Simulation summary

DFT (r2SCAN) gives a (110) slab of MnCo2Al (with a thickness of about 10 Å) an E_vac − E_F of 4.76 eV.

r²SCAN+D3(BJ) predicts that Br_{S} (site 4 of 6) in ZrSnS3Se in #8 (16.7% Br doping) has an electronic DOS in a window of about ±0.4 eV centered on the Fermi energy of 0.168 states/eV per atom.

MACE-MPA-0 (machine-learned potential) predicts that CuAu3In5Sn3 in #8 has a heat of formation of -0.16 eV/atom.

TM predicts that V_{Si}[0] in CaIrCoSi2 in #119 (cell size N_atoms = 25) has an electronic DOS in a window of about ±0.4 eV centered on the Fermi energy of 0.523 states/eV per atom.

DFT (PBEsol) gives In3Ga2Al3As8 in #8 a calculated largest spacing between adjacent energy levels near the Fermi level of 0.404 eV and a calculated highest occupied to lowest unoccupied eigenvalue gap of 0.404 eV.

vdW-DF2 predicts that a (110) film of MnRhTe (about 11 Å thick (on the ordered crystal's own axes)) has an E_vac − E_F of 4.67 eV.

DFT (PBEsol) gives Nb5Cr4Fe(101) in #123 (6.0-Å-thick slab) a net magnetic moment μ of 0.64 μB per atom.

HSE06+D3 gives an atomically thin sheet of ordered In0.5Ga0.5Se in #51 (2-layer stack) a cleavage energy E_cl of 0.19 J/m².

DFT (r2SCAN) gives Hf4C2SbAs(11-20) in #187 (5.1-Å-thick slab) a calculated energy band gap of 0.00 eV.

DFT (PBEsol) predicts that ordered Sn0.5Ge1.5C in #156 has an electronic DOS in a window of about ±0.2 eV centered on the Fermi energy of 0.165 states/eV per atom, a G_Hill of 56.25 GPa, an aggregate Young's modulus Y (VRH) of 142.0 GPa, a C11 of 168.7 GPa, a C12 of 58.75 GPa and a C13 of 53.67 GPa.

MACE-MPA-0 (machine-learned potential) predicts that V_{Al}[0] in In2GaAl2N5 in #119 (50-atom simulation cell, with respect to the elemental phases) has an energy of formation of 7.77 eV.

HISS+SOC predicts that a (010) film of Sc6Zn5Sn (about 7 Å thick ({110} on the underlying cubic axes), with Lu for the outermost Sc) has a calculated energy band gap of 0.00 eV.

DFT (r2SCAN) gives a neutral Te vacancy (next to 4 Ag and 2 Bi) in Ag3BiTe4 in C2/m (24-atom cell) a mean outward relaxation of the nearest neighbours around the defect of 0.045 Å and a maximum change in position of a host atom of 0.259 Å.

HSE12s gives NaTaN2 in #122 a calculated energy band gap of 3.87 eV.

DFT (PBEsol) predicts that Sb_{Si} in ZnSiO3 in #72 (site fraction 1/12) has an a-axis length of 9.322 Å, a b-axis length of 10.77 Å, a lattice parameter c of 5.594 Å, an avg. dopant–NN distance (4 neighbors) of 1.966 Å and a volume change per atom of 0.247 %.

hybrid DFT (HSE06) gives Y2PdAg(110) in #123 (5.0-Å-thick slab) an E_vac − E_F of 2.98 eV.

PET-OMat-S (machine-learned potential) gives a neutral Ti-on-V antisite in Ti2V3Fe in R-3m (24-atom cell, from the pure elements) an energy of formation of 0.32 eV.

HISS+SOC predicts that the (001) surface of LuInO3 in Pnma (10.8 Å film) has a CBM depth below vacuum of 3.37 eV.

BEEF-vdW gives In_{Ge} (next to 2 Ir and 2 Ni) in La2Ni3IrGe4 in #35 (site fraction 1/12) (remark: doubtful: it includes the strain energy of another functional's geometry) a ΔE_sub of 0.84 eV.

GAM gives cubic spinel Zn2GeO4 (remark: doubtful: it includes the strain energy of another functional's geometry) a heat of formation of -1.34 eV/atom.

DFT (r2SCAN) gives Ir2Sn3(110) in #15 (10.3-Å-thick slab) an average nearest-neighbor distance ⟨d_NN⟩ of 2.581 Å, a distance between the top and bottom atomic planes of the slab of 8.821 Å and a shortest nearest-neighbor distance of 2.559 Å.

DFT (r2SCAN) gives Mn_{Rh} in RhBiS2 in #166 (25% Mn doping) (remark: doubtful) a net spin magnetization integrated over the cell of 3.669 μB.

r²SCAN+SOC gives a neutral Xe interstitial in Sr2Cu4GaSn3 in P-4m2 (30-atom cell, from the pure elements) (remark: doubtful: it includes the strain energy of another functional's geometry) an energy of formation of 5.15 eV.

hybrid DFT (HSE06) predicts that Cu_{Si} in hexagonal WSi2 in #180 (site fraction 1/18) has a calculated highest occupied to lowest unoccupied eigenvalue gap of 0.000 eV.

MS-B86bl gives Bi_{W} (next to 1 S and 5 Se) in TaW3S3Se5 in #1 (site fraction 1/6) an electronic DOS in a window of about ±0.4 eV centered on the Fermi energy of 0.434 states/eV per atom.

SevenNet-l3i5 (machine-learned potential) gives Ir3SeSTe4 in #8 a G_Hill of 22.55 GPa, an aggregate Young's modulus Y (VRH) of 61.06 GPa, a frequency of the highest optical mode at Γ in the computed cell of 280.5 cm-1, an excess enthalpy over a mechanical mixture of C2/m Ir3Se2Te4 and C2/m Ir3S2Te4 of 1.809 meV atom⁻¹, a ν_VRH of 0.354 and a polycrystalline P-wave velocity of 3.200 km/s.

optPBE-vdW gives Hf3NbN4(11-20) in #166 (6.3-Å-thick slab) (remark: doubtful: it includes the strain energy of another functional's geometry) a specific surface energy of 2.71 J/m².

DFT (r2SCAN) gives V_{Pt}[0] in Ca2Pt3Zn in #166 (24-atom simulation cell, with respect to the elemental phases) an energy of formation of 2.59 eV.

HSEsol gives MgAgCl3(10-10) in #162 (22.7-Å-thick slab) a valence band maximum below the vacuum level of 8.29 eV.

PBEsol+DMFT gives V_{Ge}[0] in WCoGe2Si2 in #123 (cell size N_atoms = 24) a largest long-lived d-shell local moment in the paramagnetic state of 0.147 μB and a maximum instantaneous local moment of a d shell of 1.371 μB.

optPBE-vdW gives YSc3Te8 in C2 an electronic DOS in a window of about ±0.4 eV centered on the Fermi energy of 0.375 states/eV per atom.

SevenNet-0+D3(BJ) (machine-learned potential) gives LaH2I in R-3m a cell volume per atom of 20.7 Å3/atom.